DFT results

harmonic transition-state theory on optB88-vdW//rev-vdW-DF2 predicts that the elementary step Si3H8* → SiH3SiH2* + SiH3* over the Si termination of NbSi2(10-12) in the presence of preadsorbed bromine (6.5 atoms/nm²) (1.53 nm² cell) (remark: the same calculation in rev-vdW-DF2 missed its lab check on clean surfaces' barriers; the surface itself rearranges; the layer rearranges into a higher form than its reference, and a lower one may exist; an adsorbed state may be short-lived; only an estimate, as no saddle converged) has a log10 of the backward rate constant in s⁻¹ (300 °C, per site at unit coverages) of -10.4.